Computed values

Ti₃GeO₈ in Cmmm, #65, +1.2% biaxial strain in the (010) plane by GFN1-xTB (tight binding) => computed smallest direct gap 1.821 eV